First-principles data

LDA gives Hg4Zn4SeSTe6 (Cm, monoclinic) (remark: doubtful: it includes the strain energy of another functional's geometry) an energy of mixing ΔE$_{mix}$ (reference states: Zn$_2$Hg$_2$STe$_3$ and Zn$_2$Hg$_2$SeTe$_3$, both in space group R3m) of -0.568 meV/atom.